Computed values

When W (Im-3m) is measured, a = 3.16 Å (bcc, 298 K) and the density is 19.3 g/cm³ (bulk). PBEsol gives W in Im-3m a lattice constant a of 3.157 Å, a density of 19.40 g/cm³, a mean distance to the nearest neighbour of 2.734 Å and a shortest distance between two atoms of 2.734 Å. vdW-DF-cx gives BiCuSeO(100) in P4/nmm (5.8 Å film) a work function of 4.0 eV. PBEsol gives a (001) thin film of FeB (about 8 Å thick) a magnetic moment of 0.8 μB/atom. PBE predicts that FeAsCl(010) in Pmn21 (22.9 Å film) (remark: doubtful) has an ionization potential of 4.8 eV. RPBE predicts that the Cl(N) defect (site 2 of 4) in Hf5ZrN6 in P2/m (1 in 12) has a density of states within about 0.4 eV of the Fermi level of 0.300 states/eV per atom. LDA gives ZrSiC2(11-20) in P3m1 (6.6 Å film) an electron affinity of 4.0 eV. PET-OMat-S+D3(BJ) (machine-learned potential) gives a 2D sheet of ordered In0.5Ga0.5Se in P3m1 (1 layer) a cleavage energy of 0.3 J/m2. PBEsol predicts that ordered In0.4Ga0.2Al0.4As(010) in Cm (4.1 Å film) has a theoretical band gap of 1.6 eV. LDA gives Pb substituting for Sb (next to 2 S, 1 Se and 3 Te) in Sb2SeSTe in P2/m (1 in 16) (remark: doubtful: it includes the strain energy of another functional's geometry) a substitution energy of -0.4 eV. PBE predicts that the neutral Na(Sb) defect in NaAg2SbS4 in I-42m (32-atom cell) has a mean outward shift of the defect site's first shell of neighbours of 0.279 Å and a largest shift of a host atom of 0.453 Å. PET-OMat-S+D3(BJ) (machine-learned potential) predicts that a 2D sheet of Bi2Te2Se in R-3m (2 layers) has a cleavage energy of 0.4 J/m2. PBEsol predicts that the Mn(Cu) defect in CoNiCu in P3m1 (11.1% Mn) has a density of states within about 0.4 eV of the Fermi level of 1.064 states/eV per atom, a spin polarisation near the Fermi level of -57.25 %, a net spin moment of the cell of 22.37 μB and a largest spin moment on one atom of 3.100 μB.